the reaction CH3CH(CH3)OH* → CH3CH(CH3)O* + H* on Ru(0001) precovered with 0.6 cymene per nm² (1.59 nm² cell, cymene: p-cymene) was studied in r2SCAN+rVV10//rev-vdW-DF2 (remark: the same calculation in rev-vdW-DF2 missed its lab check on clean surfaces' barriers), where its ETS − EIS, with the adsorbed reactant as initial state equals 0.70 eV.